Calculated properties

* reaction Mo(CH2CHCH2)(Cp)* → Mo(Cp)* + CH2CHCH2* on Mo(321): r2SCAN+rVV10//rev-vdW-DF2 (remark: this method puts whole depositions too far uphill) reaction energy (each species adsorbed separately) -0.12 eV